Computed values

* Sb4AsSe7 (space group No. 164): r²SCAN product of bulk resistivity and electron mean free path 43.8 10⁻¹⁶ Ω m², resistivity–mean free path product along the most favorable axis 35.6 10⁻¹⁶ Ω m², highest ρλ among the transport axes 81.2 10⁻¹⁶ Ω m², degree of current spin polarization (negative when minority-spin dominated) 0.00 %
* In2Zr4N (space group No. 141): PBEsol product of bulk resistivity and electron mean free path 44.2 10⁻¹⁶ Ω m², resistivity–mean free path product along the most favorable axis 37.6 10⁻¹⁶ Ω m², highest ρλ among the transport axes 48.5 10⁻¹⁶ Ω m², degree of current spin polarization (negative when minority-spin dominated) 0.00 %
* SnRh2Sb (space group No. 26): r2SCAN+rVV10 product of bulk resistivity and electron mean free path 29.3 10⁻¹⁶ Ω m², resistivity–mean free path product along the most favorable axis 16.5 10⁻¹⁶ Ω m², highest ρλ among the transport axes 54.9 10⁻¹⁶ Ω m², degree of current spin polarization (negative when minority-spin dominated) 0.00 %
* Hg4In5Te (space group C2/m): r2SCAN+rVV10 product of bulk resistivity and electron mean free path 13.5 10⁻¹⁶ Ω m², resistivity–mean free path product along the most favorable axis 12.2 10⁻¹⁶ Ω m², highest ρλ among the transport axes 16.9 10⁻¹⁶ Ω m², degree of current spin polarization (negative when minority-spin dominated) 0.00 %
* InCoHf2 (space group No. 123): r²SCAN product of bulk resistivity and electron mean free path 14.6 10⁻¹⁶ Ω m², resistivity–mean free path product along the most favorable axis 13.6 10⁻¹⁶ Ω m², highest ρλ among the transport axes 15.1 10⁻¹⁶ Ω m², degree of current spin polarization (negative when minority-spin dominated) 19 %
* WInO4 (space group No. 13): r²SCAN product of bulk resistivity and electron mean free path 45.4 10⁻¹⁶ Ω m², resistivity–mean free path product along the most favorable axis 28.5 10⁻¹⁶ Ω m², highest ρλ among the transport axes 336.0 10⁻¹⁶ Ω m², degree of current spin polarization (negative when minority-spin dominated) 0.00 %
* Ti8ON7 (space group No. 225): r²SCAN product of bulk resistivity and electron mean free path 11.4 10⁻¹⁶ Ω m², resistivity–mean free path product along the most favorable axis 11.4 10⁻¹⁶ Ω m², highest ρλ among the transport axes 11.4 10⁻¹⁶ Ω m², degree of current spin polarization (negative when minority-spin dominated) 0.00 %
* Co6Fe5Ge (space group No. 71): r²SCAN product of bulk resistivity and electron mean free path 14.9 10⁻¹⁶ Ω m², resistivity–mean free path product along the most favorable axis 13.2 10⁻¹⁶ Ω m², highest ρλ among the transport axes 18.8 10⁻¹⁶ Ω m², degree of current spin polarization (negative when minority-spin dominated) 85 %
* TiSc4N5 (space group No. 87): r²SCAN product of bulk resistivity and electron mean free path 19.7 10⁻¹⁶ Ω m², resistivity–mean free path product along the most favorable axis 17.5 10⁻¹⁶ Ω m², highest ρλ among the transport axes 21.0 10⁻¹⁶ Ω m², degree of current spin polarization (negative when minority-spin dominated) 0.00 %
* Y2Pd7Al12 (space group P-6): r²SCAN product of bulk resistivity and electron mean free path 26.8 10⁻¹⁶ Ω m², resistivity–mean free path product along the most favorable axis 12.3 10⁻¹⁶ Ω m², highest ρλ among the transport axes 65.2 10⁻¹⁶ Ω m², degree of current spin polarization (negative when minority-spin dominated) 0.00 %
* In4Pt2Ac (space group No. 62): PBEsol product of bulk resistivity and electron mean free path 20.0 10⁻¹⁶ Ω m², resistivity–mean free path product along the most favorable axis 10.7 10⁻¹⁶ Ω m², highest ρλ among the transport axes 42.6 10⁻¹⁶ Ω m², degree of current spin polarization (negative when minority-spin dominated) 0.00 %
* WTa3Te2S6 (space group No. 44): r²SCAN product of bulk resistivity and electron mean free path 29.3 10⁻¹⁶ Ω m², resistivity–mean free path product along the most favorable axis 17.2 10⁻¹⁶ Ω m², highest ρλ among the transport axes 499.5 10⁻¹⁶ Ω m², degree of current spin polarization (negative when minority-spin dominated) 0.00 %